First-principles data

clean RuAl(110) surface, surface Ru atom (bonded to 6 Al and 4 Ru, and to F and Si of the adsorbate; level with the adsorbate-free surface's top heavy atom) beside intact adsorbed SiF4, coverage = 1.00/nm2 | r2SCAN on r2SCAN+rVV10 geometries (remark: partly dissociated, with a bond stretched by over 18%; at best metastable, as a reacted form is lower) | ground-state Bader charge of Ru -1.61 e | Q_Bader of Ru (final state, incl. core-hole charge) -1.46 e
Ru(0001), with a quarter layer of O in hcp hollows (2×2), surface Ru atom (bonded to O and 9 Ru, and to 2 C of the adsorbate; 0.9 Å below the adsorbate-free surface's top heavy atom) beside the adsorbed product of the step Ru(dmbd)(CO)3 → C9H9O3Ru* + H* (Ru(dmbd)(CO)3 dissociates at a C-H bond of one of the diene's methyls; dmbd = 2,3-dimethylbutadiene), coverage 0.99 per nm² | r2SCAN on r2SCAN+rVV10 geometries (remark: the product may have lower forms) | ground-state Bader charge of Ru 0.37 e | Q_Bader of Ru (final state, incl. core-hole charge) 0.05 e